First-principles data

Compound, System, Method, Remark, Result
"loss of SiH3 from adsorbed SiH3N(CH3)2, giving N(CH3)2* and SiH3*, on Si-terminated TaSi2(10-12) already carrying 7.9 CH3 per nm²", 1.53 nm² cell, rev-vdW-DF2, "the layer has a lower arrangement that the search missed; the saddle has no imaginary mode on a rigid slab; the surface itself rearranges; the layer rearranges into a higher form than its reference, and a lower one may exist", nitrogen-silicon distance in the activated complex (bond being broken) 2.88 Å; net QTAIM charge on the adsorbate in the transition state -1.21 e; zero-point vibrational energy correction to the forward reaction barrier -0.02 eV
"substrate-free GeO2 film (tetragonal rutile, P42/mnm) with (001) orientation and 10 layers of cations", "2×2 cell, with 4 H2O taken up on each face per 78 Å² cell", one-shot HSE06 on r2SCAN+rVV10 orbitals and geometries, not checked against measurements; sensitive to the arrangement of H; the k-mesh can miss a band edge, "EA (bulk band edge, mean of both faces) 3.59 eV"
gaseous Zr(OMe)3(OSiMe3)⁺, "doublet, cation of: trimethoxo(trimethylsiloxo)zirconium", ωB97X-D3(BJ), -, Hirshfeld charge of the zirconium atom 0.92 e; lowest net charge (Hirshfeld) on an individual methoxido ligand -0.16 e; highest sum of Hirshfeld atomic charges within one methoxide ligand -0.14 e; Hirshfeld charge on the trimethylsiloxide ligand 0.53 e; Hirshfeld spin density on Zr 0.00; net Hirshfeld spin per methoxy fragment 0
gaseous Ni(OH)(iPr-amd)⁻, "doublet, anion of: (N,N'-diisopropylacetamidinato)(hydroxo)nickel", ωB97X-D3(BJ), -, "Hirshfeld charge of the nickel atom -0.03 e; Hirshfeld charge on the OH ligand -0.45 e; Hirshfeld charge on the N,N'-di-iso-propylacetamidinate -0.53 e; Hirshfeld spin density on Ni 0.93; Hirshfeld spin population on the hydroxo ligand 0.04; Hirshfeld spin population on the N,N'-diisopropylacetamidinato ligand 0.03"
gallium mononitride, "In-Be pair (In_Ga–Be_i), charge +2", DFT (r2SCAN), "such values missed their lab check, which had only other elements", "mean initial-state Ga 2p binding energy shift of 2 atoms at 2.0 Å from the defect centre, relative to the pristine crystal 1.35 eV; defect-induced change in the 2p binding energy of one gallium atom 2.3 Å from the center of the defect (initial-state model, relative to the perfect crystal) 1.01 eV; mean Ga 2p BE shift vs. defect-free bulk in the initial-state approximation (2 atoms 3.9 Å from the defect centre, lower-valued of 2 groups at this distance) 0.99 eV; initial-state Ga 2p core-level binding energy shift relative to the pristine crystal for an atom 3.9 Å from the defect center (higher value of 2 inequivalent site types at that distance) 1.34 eV"
magnesium monoxide, "F-Ga pair (F_O–Ga_Mg), charge +1, spin 1/2, about C4v symmetry, nucleus: F with 5 Mg at 1.95 to 2.21 Å, part of the defect, 2.55 Å from the atom with the most spin", hybrid DFT (HSE06), this charge is never the stable one; in a test radical the isotropic part was over 25% off the all-electron value, principal value of A(¹⁹F) with the smallest magnitude 947 MHz; intermediate-magnitude principal value of the ¹⁹F hyperfine tensor 947 MHz; largest-magnitude principal value of the ¹⁹F hyperfine tensor 1175 MHz; core contribution to the ¹⁹F Fermi-contact hyperfine coupling -30.6 MHz
aluminium nitride, "Zn-Zr pair (Zn_Al–Zr_Al), charge -1, spin 1/2, about Cs symmetry, nucleus: Al with 4 N at 1.84 to 1.90 Å, 3.26 Å from the atom with the most spin, mean of 2 alike", hybrid DFT (HSE06), -, Voronoi atomic spin population ρ 0.007 electrons; s contribution to the site's PAW-sphere spin magnetisation 0.002 electrons; p contribution to the site's PAW-sphere spin magnetisation 0.002 electrons; d-orbital spin population in the atom's PAW sphere 0.001 electrons
outward N diffusion at Al3Ta(110) (Al-terminated), "the most weakly bound atom of an adsorbed layer of 4.3 N atoms/nm² (3 per cell), with the others left on the surface, from its most stable site 2.15 to 5 Å deep to that up to 2.15 Å deep", r2SCAN+rVV10 + harmonic transition-state theory on rescaled rev-vdW-DF2 geometries and vibrations, not checked against measurements, base-10 logarithm of the rate constant in s⁻¹ at 200 °C 4.3; base-10 logarithm of the rate constant in s⁻¹ at 300 °C 5.8; base-10 logarithm of the rate constant in s⁻¹ at 400 °C 6.8